{"compound": "CaAg₂Bi₂", "space_group": "Cmcm, #63", "system": "point defect V_Bi⁰, Bi-rich regime", "method": "r²SCAN+rVV10", "ΔEf [eV]": 0.55}
{"compound": "BaWTeO5F2", "space_group": "P21/c", "system": "neutral Te vacancy, Te-rich", "method": "r²SCAN+rVV10", "ΔEf [eV]": 5.90}
{"compound": "LaMn₇O₁₂", "space_group": "Im-3, #204", "system": "point defect V_O⁰, O-rich regime", "method": "DFT (r2SCAN)", "ΔEf [eV]": 4.05}
{"compound": "Th₂Pd", "space_group": "I4/mcm, #140", "system": "point defect V_Th⁰, Th-rich regime", "method": "DFT (r2SCAN)", "ΔEf [eV]": 2.56}
{"compound": "Sc₃Cu₂Ag", "space_group": "P4/mmm, #123", "system": "point defect V_Cu⁰, Cu-rich regime", "method": "r²SCAN+rVV10", "ΔEf [eV]": 1.21}
{"compound": "Ti₂Ru₃Sn₂", "space_group": "R3m, #160", "system": "point defect V_Sn⁰, Sn-rich regime", "method": "DFT (r2SCAN)", "ΔEf [eV]": 2.35}
{"compound": "SrAlSi5O2N7", "space_group": "P1", "system": "neutral N vacancy, N-rich", "method": "DFT (r2SCAN)", "ΔEf [eV]": 5.07}
{"compound": "Sc₃GaO₆", "space_group": "R-3, #148", "system": "point defect V_O⁰, O-rich regime", "method": "DFT (r2SCAN)", "ΔEf [eV]": 6.14}
{"compound": "Mg₂NiO₃", "space_group": "C2/m, #12", "system": "point defect V_O⁰, O-rich regime", "method": "r²SCAN+U", "ΔEf [eV]": 6.31}
{"compound": "Fe₂Pd₅", "space_group": "C2/c, #15", "system": "point defect V_Fe⁰, Fe-rich regime", "method": "DFT (r2SCAN)", "ΔEf [eV]": 1.40}
{"compound": "LiNbO3-type ZnSnO3", "space_group": "R3c", "system": "neutral O vacancy, O-rich", "method": "DFT (r2SCAN)", "ΔEf [eV]": 4.32}
{"compound": "wolframite-type MgMoO₄", "space_group": "P2/c, #13", "system": "point defect V_O⁰, O-rich regime", "method": "DFT (r2SCAN)", "ΔEf [eV]": 4.76}